Q: What does r2SCAN+rVV10 give for orthorhombic Sr2NpSe4 (Pbam)?
A: The mh* along c is 2.0 m0, the hole effective mass along the a axis is 2.9 m0 and the b-axis hole effective mass is 25 m0.

Task: estimate the r2SCAN+rVV10 result for monoclinic V2MoTe6 (C2/m).
Answer: V-site Vzz -4.43 ×10²¹ V/m², vanadium electric field gradient (EFG) asymmetry parameter 0.39, abs(CQ) for V 5.58 MHz, highest V NQR frequency 1.18 MHz, Mo-site Vzz -8.70 ×10²¹ V/m² and molybdenum electric field gradient (EFG) asymmetry parameter 0.67

Q: What does DFT-r2SCAN give for monoclinic ZrNb3Ir6 (P21/m)?
A: The D(EF) is 0.56 per eV per atom.

Q: What does DFT-r2SCAN give for tetragonal La2IrIn8 (P4/mmm)?
A: The La 5d electron count per atom (filled states) is 2.5, the centre of gravity of the occupied La 5d states with respect to the Fermi energy is -2.25 eV, the La 4f electron count per atom (filled states) is 0.1, the centre of gravity of the occupied La 4f states with respect to the Fermi energy is -1.21 eV, the Ir 5d electron count per atom (filled states) is 8.1 and the centre of gravity of the occupied Ir 5d states with respect to the Fermi energy is -2.55 eV.